DFT-PBEsol predicts that KNaMg2Si4O10F2 [C2/m] (-3% uniaxial strain along [100]) has an energy relative to the unstrained cell of 6.813 meV/atom and a uniaxial stress, positive in tension of -5.863 GPa.

DFT-r2SCAN gives ScNa₂SbSe₄ [P2/m] a volume of 24 Å³/atom.

DFT-PBEsol gives intermetallic Sr₂AgAuBi₂ [Cm] a volume of 28 Å³/atom.

DFT-PBEsol gives the gallium aluminum nitride GaAl₂N₃ [I4̄m2] (remark: without LO-TO splitting) a highest zone-center phonon of 768 cm-1.